Formula  Space group  Case  lab value  Method  Remark  Index of refraction  Birefringence
CdCl2-type Cl₂Co  -  using the r²SCAN-D3 relaxed structure  refractive index = 1.51 (at 630 nm)  DFT-HSE06  on the structure from r²SCAN+D3, of the electrons alone, at long wavelengths  1.85  0.199
rock-salt MgO  -  -  refractive index = 1.7366 (at 589 nm, isotropic)  DFT-PBE  of the electrons alone, at long wavelengths  1.80  0.000
T′-Nd2CuO4  I4/mmm  on the r2SCAN structure  -  DFT-HSE06  on the structure from r²SCAN, of the electrons alone, at long wavelengths  2.17  0.268
grossular (Al₂Ca₃O₁₂Si₃)  -  -  refractive index = 1.74 (grossular garnet, at 589 nm, approximate)  PBE0  of the electrons alone, at long wavelengths  1.72  0.000